DFT results

WMoSe4 (Cm), at 4 GPa / rVV10 / lowest zone-center optical phonon frequency (negative if imaginary) 98.24 cm-1
Be₂Ru (P6₃/mmc) / r²SCAN+D3(BJ)-ATM / calculated bandgap 0.00 eV [lab value: Be2Ru (phase not stated): band gap = 0 eV (a metal, no gap)]
KInCl₃ (R3), -1% biaxial strain parallel to (0001) / PET-OMAD-S (machine-learned potential) / E_strain 0.423 meV/atom / average of the two in-plane principal stresses (tension taken as positive) -0.192 GPa
Ba3MgO (Pm-3m) / PET-OMAD-S (machine-learned potential) / lowest zone-center optical phonon frequency (negative if imaginary) 39.18 cm-1
YTeF (C2/m) / r²SCAN+D3(BJ)-ATM (remark: doubtful) / average high-frequency dielectric constant 6.628 / mean long-wavelength refractive index 2.574
AgScZr₂ (Pmm2) / SevenNet-l3i5 (machine-learned potential) / G_VRH 26.90 GPa / Young's modulus E in the Hill approximation 71.87 GPa / νH 0.336 / polycrystalline longitudinal sound velocity 4.106 km s⁻¹ / transverse acoustic velocity vT in polycrystalline form 2.041 km s⁻¹ / θD from elastic constants 245.0 K
Cd₂SnSiP₄ (I4̄2m) / hybrid DFT (HSE06) / atomic volume 23.2 A^3/atom
Al₃N₂P (Imm2), -0.8% biaxial strain parallel to (001) / PET-OMat-S (machine-learned potential) / atomic volume 13.2 A^3/atom
CuAl₇ (P4/mmm), at the lattice parameters of AgAl₇ / hybrid DFT (HSE06) (remark: doubtful) / mean density of states in a window of roughly ±0.2 eV centred on EF 0.329 states/eV per atom
GaAlS₂Se (Cm), +1% biaxial strain parallel to (100) / SG4 / atomic volume 22.7 A^3/atom
ScBr2Cl (P1) / rVV10 / atomic volume 28.8 A^3/atom
Pt2CuIn (I4/mmm) / OFR2 / calculated bandgap 0.00 eV
SnSi3 (P3m1), -3% uniaxial strain along [0001] / DFT (r2SCAN) / atomic volume 23.0 A^3/atom
KGeAs (R3m) / PET-OMat-S (machine-learned potential) (remark: without LO-TO splitting) / maximum zone-center phonon frequency (no LO-TO splitting) 252 cm-1
Sn₂GeSi₅ (Cmm2) / DFT (r2SCAN) / atomic volume 23.7 A^3/atom
Ga₅NP₄ (Imm2) / DFT (LDA) (remark: doubtful: the gap is so narrow that the bands may be inverted) / me* 0.08 m_e